Computed values

| compound | space group | theory | bulk modulus [GPa] |
|---|---|---|---|
| Mo2MnB2 | P4/mbm | DFT (r2SCAN) | 276 |